Computed values

amorphous In-Ga-Zn oxide (In:Ga:Zn = 1:2:1), O atom (bonded to 2 Ga and 1 Zn; 3.95 Å from the defect) at interstitial H (charge -1; as a hydroxyl; nearest metals Ga at 2.4 Å, Zn at 2.5 Å, Zn at 2.5 Å, In at 2.6 Å and Ga at 2.8 Å) by LAK on r2SCAN geometries (remark: such values missed their lab check; a learned potential made the glass; metals trap two of the electrons, and in HSE06 such forms are almost never as stable as charge +1) => quadrupole coupling C_Q of ¹⁷O 5.08 MHz
anatase TiO2 with 4 interstitial H and 1 Ti vacancy in 16 formula units, lowest-energy arrangement identified, zero stress, space group P-4, ideal anatase cell setting with a ≤ b by LDA (remark: the same calculation in r2SCAN+rVV10 missed its lab check) => soft-mode frequency along a 231 cm-1, soft-mode frequency along b 231 cm-1, soft-mode frequency along c 256 cm-1, soft-mode share of the ionic permittivity along a 0.22, soft-mode share of the ionic permittivity along b 0.22, soft-mode share of the ionic permittivity along c 0.12
HfO2 in Pca21, orthorhombic, Au atom occupying a Hf lattice site by G0W0@r2SCAN + r2SCAN relaxation energies (remark: spin-orbit coupling matters here, and is left out; less sure for a partly filled d or f shell; the host's gap may be too narrow; not converged with the cell's size; not checked against measurements) => transition level above valence band (+1/0) 1.27 eV, transition level above valence band (0/-1) 1.48 eV, transition level above valence band (-1/-2) 2.93 eV, transition level above valence band (-2/-3) 3.40 eV
Σ29 (520)[001] symmetric tilt grain boundary in fluorite NiSi2 by PBEsol + Landauer transport (remark: the same calculation in r2SCAN missed its lab check on pure metals' clean boundaries; a lower structure may exist) => specific resistance 3.49 fΩ m², mean electron reflection probability 66.4 %, Landauer conductance per area 0.1902 ×10¹⁵ S/m²
HCO* on TiSi2(131) (C54 phase, Si/Ti termination, cell with a < b < c) by RPBE//rev-vdW-DF2 (remark: the same calculation in rev-vdW-DF2 missed its lab check) => formation energy (against CH4(g), H2O(g) and H2(g)) 1.11 eV
clean tungsten (110) surface, (diisopropylamino)silane adsorbed on a full inhibitor layer of butanethiol (bound by BuSH → C4H9* + S* + ½ H2; 2.7 per nm²), less one molecule per cell,, 1.48 nm² supercell by rev-vdW-DF2//r2SCAN+rVV10 (remark: not checked against measurements) => molecular adsorption energy (negative if bound) -2.77 eV
beta-Si3N4, interstitial H atom, net spin moment: 1 μB for charge 0, 0 μB for charge -1, metastable defect configuration for charge -1 by DD-r2SCAN (remark: one charge is never the lowest (negative U); such values missed their lab check) => vertical emission energy if radiative (electron capture at charge 0) 1.87 eV, vertical photoionization energy (electron release from charge -1) 5.72 eV, vertical emission energy if radiative (hole capture at charge -1) 1.23 eV, vertical photoionization energy (hole release from charge 0) 5.08 eV
wurtzite AlN with B on 12.5% of the cation sites, stress-free, one quasi-random Al42B6N48 cell by r2SCAN => longitudinal sound speed along c at open circuit 11.28 km/s